First-principles data

Within Boltzmann equation in r²SCAN+U+rVV10, CdI2-type nickel dioxide (temperature: 300) is found to have a r2SCAN BTE lattice thermal conductivity at room temperature, averaged over x, y and z of 278.57 W/m-K. K5Na5Ga2O8 [Pmc21] (temperature: 300) was studied in Boltzmann equation in r²SCAN, where its r2SCAN BTE lattice thermal conductivity at room temperature, averaged over x, y and z equals 0.94 W/m-K, its lattice contribution to the thermal conductivity along the least conducting axis at room temperature, calculated by solving the BTE with the r²SCAN functional equals 0.81 W/m-K, its max-to-min anisotropy ratio of the phonon thermal conductivity at room temperature from r²SCAN BTE calculations equals 1.30, its mean phonon Γ/ω (r2SCAN, 300 K) equals 5.2 % and its relative coherence contribution to the lattice thermal conductivity at room temperature (r2SCAN) equals 60 %. CsPdTe2 [Cmce] (temperature: 300) was studied in Boltzmann equation in r²SCAN+rVV10, where its r2SCAN BTE lattice thermal conductivity at room temperature, averaged over x, y and z equals 0.35 W/m-K, its lattice contribution to the thermal conductivity along the least conducting axis at room temperature, calculated by solving the BTE with the r²SCAN functional equals 0.23 W/m-K, its max-to-min anisotropy ratio of the phonon thermal conductivity at room temperature from r²SCAN BTE calculations equals 1.85, its mean fractional phonon linewidth ⟨Γ/ω⟩ at room temperature from vdW-corrected r²SCAN equals 4.1 % and its relative coherence contribution to the lattice thermal conductivity at room temperature (dispersion-corrected r2SCAN) equals 30 %. Within Boltzmann equation in r²SCAN, BiRhTe [P2₁3] (temperature: 300, grain: 50) is found to have a r2SCAN BTE lattice thermal conductivity at room temperature, averaged over x, y and z of 9.68 W/m-K and a phonon thermal conductivity for 50 nm grains at room temperature calculated with r2SCAN of 3.6 W/m-K. Within Boltzmann equation in r²SCAN+rVV10, Ba₂As₃P₄Br [P2₁/m] (temperature: 300) is found to have a r2SCAN BTE lattice thermal conductivity at room temperature, averaged over x, y and z of 0.52 W/m-K. Mg2VN3 [Cmc21] (temperature: 300, grain: 20) was studied in Boltzmann equation in r²SCAN, where its r2SCAN BTE lattice thermal conductivity at room temperature, averaged over x, y and z equals 34.96 W/m-K, its lattice contribution to the thermal conductivity along the least conducting axis at room temperature, calculated by solving the BTE with the r²SCAN functional equals 31.54 W/m-K, its max-to-min anisotropy ratio of the phonon thermal conductivity at room temperature from r²SCAN BTE calculations equals 1.17, its mean relative phonon linewidth at room temperature (BTE, r2SCAN) equals 0.8 %, its ratio of coherence conductivity κ_c to total lattice thermal conductivity κ_L at room temperature (BTE with the r2SCAN functional) equals 1 % and its phonon thermal conductivity for 20 nm grains at room temperature calculated with r2SCAN equals 10.3 W/m-K. Within Boltzmann equation in r²SCAN, Li2B2S5 [Cmcm] is found to have a r2SCAN BTE lattice thermal conductivity at room temperature, averaged over x, y and z of 2.27 W/m-K. Within Boltzmann equation in r²SCAN, half-Heusler LiMgSb (temperature: 300, grain: 50) is found to have a r2SCAN BTE lattice thermal conductivity at room temperature, averaged over x, y and z of 10.81 W/m-K and a phonon thermal conductivity for 50 nm grains at room temperature calculated with r2SCAN of 3.8 W/m-K.